Calculated properties

Ba2SrTi3O9 (space group Cmmm), +1.5% biaxial strain in the (001) plane / PBEsol (remark: doubtful) / mh* (harmonic average over directions) 1.155 m_e
ordered K₀.₅Cs₀.₅Cl₀.₅I₀.₅ (space group P4/mmm), at 1 GPa / GLLB-SC (remark: doubtful) / mh* (harmonic average over directions) 1.067 m_e
In₂AlP₂As (space group P3m1) / r2SCAN / mh* (harmonic average over directions) 0.206 m_e
La₂ScGaO₆ (space group P4/mmm) / PBEsol (remark: doubtful) / mh* (harmonic average over directions) 0.784 m_e
B₃N₂P (space group Cm) / GFN1-xTB (tight binding) (remark: doubtful) / mh* (harmonic average over directions) 0.671 m_e
spinel MgGa₂O₄ (space group Fd-3m), biaxially strained by -2% in the (001) plane / mBJ (remark: doubtful) / mh* (harmonic average over directions) 1.681 m_e
Zn₃InScO₆ (space group R3m), uniaxial strain ε = +2% along [11-20] / PBEsol / mh* (harmonic average over directions) 1.099 m_e / total energy per atom referenced to zero strain 1.898 meV atom⁻¹ / σ (uniaxial, tension positive) 2.515 GPa
ordered Si₀.₂₅Ge₀.₇₅O₂ (space group C2) / PBEsol / mh* (harmonic average over directions) 2.728 m_e
YInGa₄Al₂N₈ (space group Pm), uniaxial strain ε = -1.2% along [100] / GLLB-SC / mh* (harmonic average over directions) 1.025 m_e
GeWO₅ (space group I4mm) / PBEsol (remark: doubtful) / mh* (harmonic average over directions) 1.401 m_e
moschelite (HgI), +1.5% [100] uniaxial strain, lateral dimensions fixed / BLYP+D3(BJ) / mh* (harmonic average over directions) 0.368 m_e / total energy per atom referenced to zero strain 0.951 meV atom⁻¹ / σ (uniaxial, tension positive) 0.636 GPa
ordered NaAl₀.₅In₀.₅Si₂O₆ (space group C2), biaxially strained by -1.2% in the (001) plane / PBE / mh* (harmonic average over directions) 2.405 m_e / total energy per atom referenced to zero strain 2.369 meV atom⁻¹ / mean in-plane normal stress in the tension-positive convention -2.568 GPa